Calculated properties

## Rh4ScSn7 in Amm2, far pair
r²SCAN results
shortest Sc···Sc pair distance d_min: 5.695 Å

## Sc3FeRu2Si3 in Amm2
PBEsol results
optical reflectivity at a wavelength of 589 nm: 49.54 %
n(589 nm): 3.934
imaginary part of the refractive index at 589 nm: 2.615
n(193 nm): 1.740
imaginary part of the refractive index at 193 nm: 2.110

## rhombohedral Ag₃Bi₃ZrS₈ in R3̄m, No. 166
HSE06 results
computed electronic band gap: 1.49 eV

## monoclinic NaTl₃Cu₄Te₂O₁₂ in C2/m, No. 12, Zn-on-Tl substitution (site 2 of 2), on 1 of 6 sublattice sites
r²SCAN results
remark: not the ground state
cell length a: 12.91 Å
unit cell dimension b: 9.346 Å
lattice constant c: 5.306 Å
average distance from the impurity site to the 6 nearest atoms: 2.287 Å
per-atom volume change ΔV/V0: 0.005 %

## orthorhombic Fr₂TeS₂(110) slab in Cmc2₁, No. 36, 19.2 Å thick film
HSE06 results
surface energy per unit area: 0.13 J/m2

## Na2TaBiO6 in R3
PBEsol results
c13: 92.18 GPa
c33: 186.7 GPa
c44: 64.73 GPa
Poisson's ratio νH in the Hill approximation: 0.278

## rhombohedral Ba₃SrPt in R3̄m, No. 166
r²SCAN results
average DOS within approximately ±0.4 eV of the Fermi level: 0.720 states/eV per atom

## tetragonal Mg₄ScZn₅(101) slab in P4/mmm, No. 123, 12.8 Å thick film
r²SCAN results
computed electronic band gap: 0.00 eV

## trigonal HfNiAuAl(101̄0) slab in P3̄m1, No. 164, 7.3 Å thick film
r²SCAN+rVV10 results
work function Φ: 4.17 eV

## trigonal ruthenium(III) iodide (RuI₃) in P3̄1m, No. 162, sheet, number of layers: 1
r²SCAN+D3(BJ) results
magnetic moment per atom: 0.25 μB per atom

## BaSi4O9 in P-6c2, Cu substituting for Si (6-fold site), 1 in 8
AM05 results
total spin moment ms of the cell: 1 μB
maximum local spin moment: 0.474 μB

## tetragonal HfMoO₄ in I4₁/amd, No. 141
PBEsol results
maximum local spin moment: 1.381 μB

## La3Ru2Sn7 in P2/m
r²SCAN+SOC results
average DOS within approximately ±0.4 eV of the Fermi level: 0.586 states/eV per atom

## rhombohedral Zr₂Ta₃C₅ in R3̄m, No. 166
PBEsol results
formation enthalpy: -0.83 eV per atom

## tetragonal Pt₂NiAl₃ in P4̄m2, No. 115, Hg-on-Al substitution (site 1 of 3), on 1 of 12 sublattice sites
OFR2 results
average DOS within approximately ±0.4 eV of the Fermi level: 0.518 states/eV per atom

## orthorhombic hafnia (HfO₂) in Pca2₁, No. 29, H-on-O substitution (4-fold site), with 12.5% hydrogen
AM05 results
total spin moment ms of the cell: 0.987 μB
maximum local spin moment: 0.191 μB

## trigonal MnPd₂O₆ in P3̄1m, No. 162, neutral Pd vacancy, periodic cell with 27 atoms
PBEsol+DMFT results
largest lasting magnetic moment of any d shell in the paramagnetic regime: 1.937 μB
largest instantaneous d-shell moment m_inst: 2.463 μB

## monoclinic SnGeSb₄Te₈ in Pm, No. 6
SevenNet-l3i5+D3(BJ) (machine-learned potential) results
atomic volume: 30.9 Å^3/atom

## hexagonal Sc₃ZnAl₃Si₂ in P6̄2m, No. 189
MACE-MPA-0 (machine-learned potential) results
remark: without LO-TO splitting
top zone-centre optical mode: 332 cm⁻¹

## monoclinic TaSn₂S₆ in C2/m, No. 12, sheet, number of layers: 1
LDA results
remark: doubtful
work function Φ: 5.74 eV

## tetragonal HfZr₄Ag(110) slab in P4/mmm, No. 123, 8.8 Å thick film
HISS results
work function Φ: 3.82 eV

## triclinic HgZn₆Te₇ in P1, No. 1, neutral Zn on the Te site (site 6 of 7), relative to the pure elements, supercell of 28 atoms
r²SCAN+D3(BJ)-ATM results
formation energy: 3.77 eV

## tetragonal BaRhGe₃(100) slab in I4mm, No. 107, 4.5 Å thick film
r²SCAN+D3(BJ)-ATM results
surface energy per unit area: 0.95 J/m2

## Cd3ZnS4 in Amm2
HSE06 results
computed max. energy gap near EF: 2.228 eV
computed highest occupied to lowest unoccupied eigenvalue gap: 2.228 eV